Calculated properties

## centrosymmetric orthorhombic (Pbcn) Hf0.5Zr0.5O2 with Ce dopants on 6.25% of the metal sites, polar-phase (001) in-plane lattice, ε_∥ = -1%, this phase in its lowest-energy epitaxial orientation, single quasirandom Hf15Zr15Ce2O64 supercell
DFT (PBEsol) results
remark: not checked against measurements
smallest pseudocubic lattice constant: 5.011 Å
intermediate axis length of the pseudocubic unit cell: 5.208 Å
longest pseudocubic lattice constant: 5.659 Å

## monoclinic (P21/c) Hf0.75Zr0.25O2 with uncompensated vacancies on 3.12% of the O sites, stress-free, one quasi-random Hf24Zr8O62 cell
hybrid DFT (HSE06) results
remark: not checked against measurements
smallest pseudocubic lattice constant: 5.128 Å
intermediate axis length of the pseudocubic unit cell: 5.180 Å
longest pseudocubic lattice constant: 5.294 Å

## antipolar orthorhombic (Pbca) Hf0.25Zr0.75O2 with uncompensated vacancies on 6.25% of the O sites, stress-free, one quasi-random Zr24Hf8O60 cell
r2SCAN+rVV10 results
remark: not checked against measurements
smallest pseudocubic lattice constant: 5.027 Å
intermediate axis length of the pseudocubic unit cell: 5.030 Å
longest pseudocubic lattice constant: 5.250 Å

## monoclinic P21/c Hf0.5Zr0.5O2 with 6.25% cation-site Sr doping and 3.12% of O sites vacant for charge compensation, polar-phase (111) in-plane lattice, ε_∥ = 0%, this phase in its lowest-energy epitaxial orientation, single quasirandom Hf15Zr15Sr2O62 supercell
r2SCAN+rVV10 results
remark: not checked against measurements; the monoclinic phase is strongly distorted
smallest pseudocubic lattice constant: 5.113 Å
intermediate axis length of the pseudocubic unit cell: 5.182 Å
longest pseudocubic lattice constant: 5.418 Å